With RPBE, we obtain for RhAl (CsCl prototype), Σ3 (111)[1-10] symmetric tilt grain boundary, Ni on Al site (0.61 nm² per solute atom) (remark: not checked against measurements) a solute binding energy at the most stable site relative to a substitutional site in bulk RhAl, negative if bound of -0.24 eV.